Within rev-vdW-DF2, CCCCC(ads) → CCCC(ads) + C(ads) on Al-terminated Al₃Ti(110) (remark: this method missed its lab check) is found to have a reaction barrier measured from the adsorbed reactant of 1.09 eV.
the reaction CHCHCHCHCH* → CHCHCCHCH* + H* on Si-terminated NiSi2(111) was studied in rev-vdW-DF2 (remark: this method missed its lab check), where its reaction barrier measured from the adsorbed reactant equals 1.03 eV.
the reaction Hf(HBr)(NH)Br2* → Hf(NH)Br2* + HBr* on Hf/N-terminated HfN(100) was studied in r²SCAN+rVV10//rev-vdW-DF2 (remark: the same calculation in rev-vdW-DF2 missed its lab check; freeing the products takes more than this barrier; a reactant or product has no intact minimum; further bonds break past the saddle), where its reaction barrier measured from the adsorbed reactant equals 0.14 eV.
cyclo[CH₂CH₂CH₂CHCH]* → cyclo[CH₂CH₂CHCHCH]* + H* on the Al-terminated (110) surface of Al₃Ta was studied in rev-vdW-DF2 (remark: this method missed its lab check), where its reaction barrier measured from the adsorbed reactant equals 1.09 eV and its transition-state energy referenced to the vapour-phase reactant equals 0.48 eV.
Within r²SCAN+rVV10//rev-vdW-DF2, loss of one I atom from adsorbed SiCl₂I₂ to the surface, forming SiCl₂I* and I*, on Si-terminated NbSi₂(10-12) (remark: the same calculation in rev-vdW-DF2 missed its lab check; the saddle is mainly another motion than the bond's breaking) is found to have a reaction barrier measured from the adsorbed reactant of 0.21 eV and a transition-state energy referenced to the vapour-phase reactant of -0.47 eV.
loss of one H atom from adsorbed CH₃CHCHC to the surface, forming CH₂CHCHC* and H*, on Si-terminated Mo₃Si(110) was studied in RPBE//rev-vdW-DF2, where its reaction barrier measured from the adsorbed reactant equals 1.38 eV.
Within rev-vdW-DF2, the dissociation of adsorbed CH₃N(CH₂)CH₂C(CH₂)O into adsorbed CH₂N(CH₂)CH₂C(CH₂)O and H on Cu(111) (remark: this method missed its lab check) is found to have a reaction barrier measured from the adsorbed reactant of 0.94 eV.
Within r²SCAN+rVV10//rev-vdW-DF2, the reaction BH2OC(CF3)(CHC(CF3)(O))* → hfac* + BH2* on Ru(0001) (hfac: hexafluoroacetylacetonate) (remark: the same calculation in rev-vdW-DF2 missed its lab check) is found to have a reaction barrier measured from the adsorbed reactant of 0.74 eV and a transition-state energy referenced to the vapour-phase reactant of -3.18 eV.
Within r²SCAN+rVV10//rev-vdW-DF2, the dissociation of adsorbed CH₂CCH into adsorbed CH₂CC and H on Ir(211) (remark: the same calculation in rev-vdW-DF2 missed its lab check) is found to have a reaction barrier measured from the adsorbed reactant of 0.48 eV.
the reaction Al(N(CH3)2)2(CH3)* → Al(N(CH3)2)2* + CH3* on Al-terminated γ-TiAl(110) was studied in r²SCAN+rVV10//rev-vdW-DF2 (remark: the same calculation in rev-vdW-DF2 missed its lab check; the saddle has no imaginary mode on a rigid slab; the slab's lower magnetic state isn't used), where its reaction barrier measured from the adsorbed reactant equals 0.78 eV and its transition-state energy referenced to the vapour-phase reactant equals -2.09 eV.
Within r²SCAN+rVV10//rev-vdW-DF2, CCCO* dissociation into C2* and CO* on Rh(211) (remark: the same calculation in rev-vdW-DF2 missed its lab check; the slab's lower magnetic state isn't used) is found to have a reaction barrier measured from the adsorbed reactant of 0.49 eV.
CNH₂* → NH₂* + C* on Al/Ni-terminated NiAl(110) was studied in rev-vdW-DF2 (remark: this method missed its lab check), where its reaction barrier measured from the adsorbed reactant equals 0.73 eV.
Within r²SCAN+rVV10//rev-vdW-DF2, the decomposition step of surface-bound cyclic C(CH₂CH₃)CH₂CH₂CH₂CH₂ to cyclic C(CH₂CH₃)CH₂CH₂CH₂CH plus adsorbed H on Mo(110) (remark: the same calculation in rev-vdW-DF2 missed its lab check) is found to have a reaction barrier measured from the adsorbed reactant of 0.16 eV.
TaH_ads → Ta_ads + H_ads on TaSi₂(10-12), Si-terminated was studied in r²SCAN+rVV10//rev-vdW-DF2 (remark: the same calculation in rev-vdW-DF2 missed its lab check; the surface itself rearranges), where its reaction barrier measured from the adsorbed reactant equals 0.54 eV.
the reaction Co(iPr-amd)2* → Co(CH3CH(CH3)NC(CH3)NC(CH3)CH3)(iPr-amd)* + H* on Co/Si-terminated CoSi(100) (iPr-amd: N,N'-diisopropylacetamidinate) was studied in rev-vdW-DF2 (remark: this method missed its lab check; close to its periodic image, so may depend on the cell's size), where its reaction barrier measured from the adsorbed reactant equals 0.78 eV.
Within rev-vdW-DF2, the reaction CH3N* → CH2N* + H* on Si-terminated TiSi(210) (axes b < c < a) (remark: this method missed its lab check) is found to have a reaction barrier measured from the adsorbed reactant of 0.76 eV.
the reaction SiHF* → SiH* + F* on Si-terminated C54-TiSi2(111) precovered with 17.6 Si per nm² (1.36 nm² cell) was studied in rev-vdW-DF2 (remark: this method missed its lab check on clean surfaces' barriers; the surface itself rearranges; the layer rearranges into a lower form than its reference; the layer has a lower arrangement that the search missed; the search may have missed a lower arrangement of the layer), where its reaction barrier measured from the adsorbed reactant equals 1.26 eV.
Within optB88-vdW//rev-vdW-DF2, the reaction CH2CO* → CHCO* + H* on Ni(111) (remark: the same calculation in rev-vdW-DF2 missed its lab check) is found to have a reaction barrier measured from the adsorbed reactant of 0.55 eV and a transition-state energy referenced to the vapour-phase reactant of -0.78 eV.
the reaction Ti(CH3NCH2)(N(CH3)2)2(Cp)* → Ti(N(CH3)2)2(Cp)* + CH3NCH2* on N/Ti-terminated TiN(100) was studied in RPBE//rev-vdW-DF2, where its reaction barrier measured from the adsorbed reactant equals 1.27 eV.
the dissociation of adsorbed BH into adsorbed B and H on Co(0001) was studied in r²SCAN+rVV10//rev-vdW-DF2 (remark: the same calculation in rev-vdW-DF2 missed its lab check), where its reaction barrier measured from the adsorbed reactant equals 0.79 eV.
the decomposition of adsorbed SiClN(C(CH₃)(NCH₃))(CH₃) to adsorbed SiN(C(CH₃)(NCH₃))(CH₃) and an adsorbed chlorine atom on Si-terminated MnP-type RhSi(011) (lattice parameters b < a < c) was studied in rev-vdW-DF2 (remark: this method missed its lab check; the saddle has no imaginary mode on a rigid slab), where its reaction barrier measured from the adsorbed reactant equals 0.26 eV.
Within RPBE//rev-vdW-DF2, the reaction SiH2SiH2* → 2 SiH2* on Si-terminated Mo5Si3(110) (remark: the saddle has no imaginary mode on a rigid slab) is found to have a reaction barrier measured from the adsorbed reactant of 0.36 eV.
SiHOC(CH₃)(CHC(CH₃)(O))(a) fragmentation to acac(a) + SiH(a) on (110)-oriented CsCl-type RuSi with Ru and Si in the terminating layer (acac: acetylacetonate) was studied in rev-vdW-DF2 (remark: this method missed its lab check; close to its periodic image, so may depend on the cell's size), where its reaction barrier measured from the adsorbed reactant equals 0.87 eV.
the reaction CHNH2* → NH2* + CH* on Pt(111) was studied in r²SCAN+rVV10//rev-vdW-DF2 (remark: the same calculation in rev-vdW-DF2 missed its lab check), where its reaction barrier measured from the adsorbed reactant equals 1.34 eV.